r2SCAN gives S substituting for O (next to 4 La) in La2Ir2O7 (Fd-3m) (1 in 28) a density of states within about 0.4 eV of the Fermi energy of 0.415 states/eV per atom.

BEEF-vdW gives MnIn (P4/mmm, no. 123) a density of states within about 0.4 eV of the Fermi energy of 0.752 states/eV per atom, a spin polarization near EF of -42.35 % and a maximum local spin moment of 3.405 Bohr magnetons.

HSE06 gives a substitutional Ru impurity at the Bi site in anti-ThCr2Si2-type La2BiO2 (substitution level 1/5) a density of states within about 0.4 eV of the Fermi energy of 0.115 states/eV per atom, a spin polarization near EF of 35.84 %, a net spin magnetization integrated over the cell of 2.015 Bohr magnetons and a maximum local spin moment of 2.580 Bohr magnetons.

PBEsol gives Ti2Mo2Rh (I4/mmm, no. 139) a density of states within about 0.4 eV of the Fermi energy of 0.539 states/eV per atom.